Computed values

LAK on r2SCAN geometries predicts that a Zn atom (bonded to 4 O; 2.64 Å from the defect) at interstitial H (charge -1; as a hydroxyl; nearest metals In at 2.6 Å, Zn at 2.6 Å, In at 2.7 Å, Ga at 2.8 Å and Ga at 3.0 Å) in amorphous InGaZnO_x (In/Ga/Zn molar ratio 3/2/1) (remark: such values missed their lab check; a learned potential made the glass; it may ionize in a larger cell; metals trap two of the electrons, and in HSE06 such forms are almost never as stable as charge +1) has an electric quadrupole interaction constant C_Q(⁶⁷Zn) of 28.8 MHz.
r2SCAN on HSE06 geometries gives Li on Ga's site next to Ti on Ga's site in beta-Ga2O3 (C2/m) (charge +1, spin 1, on the Ga site with 4 O at a mean 1.84 Å and the Ga site with 6 O at a mean 2.00 Å, about C1 symmetry, nucleus: O with 2 Ga at 1.89 to 2.01 Å and 1 Li at 1.95 Å, 3.06 Å from the atom with the most spin) a quadrupolar coupling constant χ of oxygen-17 of -10.3 MHz and a N↑ − N↓ in the atom's Voronoi cell of 0.727 electrons.
r2SCAN+rVV10 gives SiH₃(NiPr₂) on the bare titanium (0001) surface (molecular adsorption, coverage 0.84 nm⁻²) (remark: the slab's magnetism is unchecked; the slab's magnetism is probably much exaggerated; at best metastable, as a reacted form is lower in r2SCAN+rVV10) an adsorption-induced deformation energy of the surface of 0.01 eV, an energy cost of distorting the adsorbate from its free geometry to its adsorbed geometry of 0.01 eV, an interaction energy between the distorted adsorbate and distorted surface of -0.62 eV and a dispersion component of the adsorption energy from the nonlocal correlation functional of -0.44 eV.
HSE06 + transition-state theory with r2SCAN prefactors predicts that an interstitial O₂ molecule in amorphous In-Ga-Zn oxide (In:Ga:Zn = 1:2:1) (average over sites adjacent to voids) (remark: a learned potential made the glass; not checked against measurements; it may sooner change its charge at most sites; a lower hop is often missed; one hop doesn't show how mobile it is) has a log10 k for the minimum-barrier hop of O₂ to a new site (k in s⁻¹), q = 0, at 100 °C of -13.5, a log10 k for the minimum-barrier hop of O₂ to a new site (k in s⁻¹), q = 0, at 250 °C of -6.1 and a log10 k for the minimum-barrier hop of O₂ to a new site (k in s⁻¹), q = 0, at 400 °C of -2.0.
GGA-PBEsol predicts that the band of the symmetric N-C stretch of CH3 bonded to N (one mode per cell) at the reacting site after the step SiMe3(NMe2) → SiMe3* + NMe2* on adsorbate-free Cu(100) (1.0 nm² surface cell) (remark: such values missed their lab check in r2SCAN+rVV10; the product may have lower forms) has a ν̃_harm of 922 cm^-1.
r2SCAN+rVV10 on rescaled r2SCAN geometries predicts that one F atom captured by the N monovacancy in Ta₅N₆ (No. 193) (remark: not checked against measurements; the real crystal is probably full of vacancies, unlike this ideal one) has a common logarithm of the vacancy content per matrix atom that puts half of the F in F–vacancy complexes at 100 °C of -37.3, a common logarithm of the vacancy content per matrix atom that puts half of the F in F–vacancy complexes at 400 °C of -21.0 and a common logarithm of the vacancy content per matrix atom that puts half of the F in F–vacancy complexes at 800 °C of -13.4.
HSE06 hybrid DFT predicts that a Mg_Hf-W_Hf pair in ordered Hf₀.₅Zr₀.₅O₂ (No. 7) (polar orthorhombic phase, Hf and Zr in alternate (001) planes, charge +1, spin 1/2, about C1 symmetry, nucleus: W with 7 O at 1.77 to 2.27 Å, part of the defect, 3.77 Å from the atom with the most spin) (remark: transition-metal guests' couplings missed their lab check; the isotropic part lacks core polarization; in a test radical the isotropic part was over 25% off the all-electron value) has a ¹⁸³W anisotropic HFCC (A∥ − A_iso)/2 of -0.11 MHz.
optB86b-vdW gives a bilayer of HfSSe (S-Hf-Se from the bottom) sliding from AbC AbC to AbC BcA stacking (sites lettered from the bottom, anions in capitals) (remark: not checked against measurements; sensitive to the choice of valence shells) an AbC AbC stacking interlayer binding energy of 22.10 meV/Å^2, an energy barrier for sliding out of AbC AbC stacking of 29.81 meV per unit cell, an area-normalised sliding barrier from the AbC AbC stacking of 2.557 meV/Å^2, an E_b for sliding from AbC BcA stacking of 3.41 meV per unit cell and a maximum interlayer shear stress for sliding out of AbC AbC stacking of 478 MPa.
HSE06 on r2SCAN geometries predicts that an H atom (neighbours Zn at 1.75 Å (which has 3 O), Zn at 1.80 Å (3 O); nearest O at 2.70 and 2.79 Å) at an O vacancy holding one H (charge 0; as H on metal; the missing O was bonded to 1 In and 3 Zn; nearest metals Zn at 1.9 Å, Zn at 2.2 Å, Zn at 2.2 Å, In at 2.7 Å and Zn at 3.1 Å) in amorphous In-Zn oxide (In:Zn = 1:5) (remark: a learned potential made the glass; it may ionize in a larger cell; this form is never the stable one in HSE06) has a s-channel spin population in the atom's projector augmented-wave sphere of 0.005 electrons.
HSE06 ΔSCF gives an Al atom (bonded to 3 N at 1.81 Å; 2.4 Å from the defect's centre; 6.0 Å into the Al0.25Ga0.75N from the interface at the N face (000-1) of GaN) at an N vacancy (charge +3; 6.1 Å into the Al0.25Ga0.75N from the interface at the Ga face (0001) of GaN) in a stack of epitaxial Al₀.₂₅Ga₀.₇₅N constrained to the in-plane lattice of its GaN(0001) substrate (remark: atoms' shifts narrowly missed their lab check; one small model of the interface; the alloy is an ordered stand-in; the frozen core made Al's shifts 12% off in test molecules) an E_B(Al 2p, with defect) − E_B(Al 2p, same atom without defect) of 1.83 eV.
LAK on r2SCAN geometries predicts that an O atom (bonded to 4 Ga; to 3 Ga without the defect; 3.25 Å from the defect) at interstitial H (charge -1; as a hydroxyl; nearest metals Ga at 2.3 Å, Ga at 2.5 Å, Ga at 2.6 Å, Zn at 2.7 Å and Ga at 2.9 Å) in amorphous Ga-Zn-O with Ga:Zn = 5:1 (remark: such values missed their lab check; a learned potential made the glass; metals trap two of the electrons; the sign means little, as η is near 1) has a ¹⁷O NMR quadrupolar coupling parameter C_Q of -3.39 MHz.
rev-vdW-DF2 predicts that Al(CH3) adsorbed on Al/Rh-terminated RhAl(110) precovered with 5.9 Al(CH3) per nm² (1.01 nm² cell) has a total net Bader charge summed over the adsorbate atoms of 1.07 e, a ΔΦ_ads of -0.09 eV and a top harmonic vibrational frequency of the adsorbed species of 3006 cm^-1.
r2SCAN meta-GGA gives an O atom (bonded to 1 In and 3 Ga; 3.97 Å from the defect) at an O vacancy holding two H (charge +2; as one H on metal and a hydroxyl; the missing O was bonded to 2 In and 1 Ga; nearest metals Ga at 1.8 Å, In at 2.3 Å, In at 2.9 Å, In at 3.7 Å and Ga at 3.7 Å) in amorphous In-Ga-O with In:Ga = 1:1 (remark: not checked against measurements; a learned potential made the glass; without the cell's charged background, about 0.2 eV higher per unit of positive charge; with the core hole its sign may differ) an O 1s binding energy shift in the initial-state approximation, relative to the O mean in the pristine film of 0.04 eV and an initial-state oxygen 1s core-electron binding energy minus that of the same atom without the defect of 0.23 eV.
PBEsol on r2SCAN geometries gives the point defect Zn_Nb in diniobium nitride (Nb₂N) (No. 162) (remark: not checked against measurements) a dissolution energy of Zn with elemental bulk Zn and Nb as reference states of 2.37 eV.
RPBE//rev-vdW-DF2 gives the reaction CH3OH* → CH3* + OH* on Rh(111) precovered with 1.9 (MeCp) per nm² (supercell area of 1.57 nm²) an activation energy from the adsorbed reactant of 2.34 eV, a reverse barrier referenced to the products adsorbed separately of 2.30 eV and an E_a,app (from the gas-phase reactant) of 2.44 eV.
DD-PBE0 on HSE06 geometries gives a N_O-v_Al pair in theta-alumina (No. 12) (charge 0, spin 1, on the Al site with 4 O at a mean 1.77 Å and the O site with 3 Al at a mean 1.83 Å, about Cs symmetry, nucleus: O with 1 N at 1.27 Å and 2 Al at 1.94 to 1.95 Å, 1.27 Å from the atom with the most spin) an isotropic ¹⁷O HFCC of -30.1 MHz, a ¹⁷O anisotropic HFCC A_aniso (A∥ = A_iso + 2A_aniso) of 16.1 MHz, a quadrupolar coupling constant χ of oxygen-17 of -8.68 MHz and a N↑ − N↓ in the atom's Voronoi cell of 0.334 electrons.